DFT results

SnZnSe2, 2D sheet, isotropic in-plane strain of +2.4%; PBEsol; energy relative to the unstrained cell 8.526 meV/atom; mean in-plane stress, positive in tension 1.714 N/m